Q: What does r2SCAN meta-GGA give for Zr3NiPd2Al3 intermetallic (space group P-62m, no. 189)?
A: The net moment is 0.0 μB/atom.

Task: estimate the r2SCAN+rVV10 result for Cs2NiO3 (cesium nickel oxide) (space group Cmc21, no. 36).
Answer: net moment 0.7 μB/atom

Task: estimate the r2SCAN meta-GGA result for Tl2CdF4 (space group Pnnm).
Answer: volume 20 Å³/atom

In the lab, BN (F-43m) shows a shear modulus of 405 GPa (cubic (c-BN)) and a Young's modulus of 900 GPa (cubic, polycrystal, sintered).
Task: estimate the r2SCAN meta-GGA result for cubic BN.
Answer: shear modulus 403 GPa and Young's modulus 901 GPa